DFT results

Formula; Space group; System; Method; Electron effective mass m* [mₑ]
ordered Li0.5Na0.5PbBr2Cl; P1; -; r2SCAN meta-GGA; 0.91
Au2HgGeS4; Pmn21; -; DFT (PBEsol); 0.46
ordered In0.5Ga0.5Se; P3m1; ultrathin sheet, 3 monolayers; r2SCAN+D3(BJ); 0.15
O3 Y2; C2/m; -; HSE06 hybrid DFT; 0.76
Li8O2BrCl3; Amm2; -; DFT (PBEsol); 0.50
Rb5CuSb2; R-3m; -; r2SCAN meta-GGA; 0.21
Ag3 As2 Cs2 Rb1; R-3m; -; OFR2; 0.43
Al2Si2O7; C2/m; -; DFT-LDA; 0.43
Hf2 S8 Sn1 Zr1; Pm; ultrathin sheet, 2 monolayers; rev-vdW-DF2; 0.31
Ca1 F4 Mg1; P4/mmm; -; DFT-LDA; 0.53
AgAlTeSe; I212121; -; DFT (PBEsol); 0.10
Mg4 Se5 Sn1; Imm2; -; r2SCAN+rVV10; 0.72